DFT results

Mg2Ge3O8 in C2/m, No. 12
functional: r2SCAN, of the electrons alone, at long wavelengths
birefringence: 0.143
refractive index: 1.812